clean RuAl(110), ordered monolayer of the carboxylic acid C12H25NO2 (R-COOH → RCOO* + ½ H2, R = 11-aminoundecyl), 1-molecule cell, 3.99 molecules/nm² / rev-vdW-DF2 (remark: r2SCAN+rVV10's magnetism here may be an artefact) / number of gauche bonds in the tails: 0 per cell / mean number of bonds to the surface: 2 per molecule / bond length from the molecule's O to the surface's Al: 1.91 Å / bond length from the molecule's O to the surface's Ru: 2.13 Å
dissociation of adsorbed SiH$_2$I$_2$ into adsorbed SiHI$_2$ and H on O-covered, Si-terminated tetragonal WSi$_2$(112) (12.9 O nm⁻²), A = 1.24 nm² / optB88-vdW//rev-vdW-DF2 (remark: not checked against measurements; the surface itself rearranges; it may split as it lands; may include a further rebuilding of the surface) / reaction energy (each species adsorbed separately): -0.21 eV
regular Si atom (as a self-trapping site) near the interface of nitrided SiO2 on Si(001), layer: amorphous SiO$_2$, distance from interface 1: 1.3 Å, bonded atoms: 2 N + 2 O / HSE06 (remark: one site in one model; shallow levels aren't counted) / stable charge across the gap of Si: 0.00 e
W (Pm$\bar{3}$n), Cl–vacancy complex, lowest in energy of the symmetry-distinct W sites / PBEsol on rescaled r2SCAN geometries (remark: not checked against measurements) / log10 of the vacancies per host atom needed to trap half of the Cl (100 °C): -75.6 / log10 of the vacancies per host atom needed to trap half of the Cl (400 °C): -42.3 / log10 of the vacancies per host atom needed to trap half of the Cl (800 °C): -26.8